First-principles data

| Compound | Case | Method | Remark | Isotropic hyperfine constant a(⁷Li) [MHz] | ⁷Li dipolar hyperfine coupling T (A∥ = a_iso + 2T) [MHz] | ⁷Li quadrupolar coupling constant CQ [MHz] | Spin-up minus spin-down electron count in the atom's Voronoi cell [electrons] | Ns↑ − Ns↓ in the atom's PAW sphere [electrons] | p-projected spin magnetization within the atom's PAW sphere [electrons] |
|---|---|---|---|---|---|---|---|---|---|
| MgO (magnesia) | lithium incorporated on the magnesium sublattice (LiMg), charge +1, spin 1, about Cs symmetry, nucleus: Li with 6 O at 1.96 to 2.31 Å, part of the defect, 2.31 Å from the atom with the most spin | hybrid DFT (HSE06) | HSE06, which gave the structure, may spread the hole too far | -6.41 | 0.57 | -0.08 | -0.007 | -0.002 | -0.002 |